DFT results

crystal & system & functional & remark & relative TS energy ΔE$_{TS}$ (w.r.t. the gas-phase reactant and guest-free glass) [eV] & E$_{a}$ (from the molecule's lowest state next to the bond) [eV] \\
\hline
BPSG oxide with atomic ratios B/Si = 3/14 and P/Si = 2/14 (simulation cell Si$_{28}$B$_{6}$P$_{4}$O$_{75}$) & reaction Si-O + CH3OH → Si-OCH3 + H-O of one molecule with one Si-O bond, at one 1.62 Å bond picked as typical, with the attacked Si bonded to 4 O, and the leaving O to 2 Si at an angle of 143° to the bond & r2SCAN on r2SCAN+rVV10 geometries & barely checked against measurements; the glass is a bond-switching model; probably about 0.2 eV too low, to judge by coupled cluster on molecules & 1.95 & 1.53 \\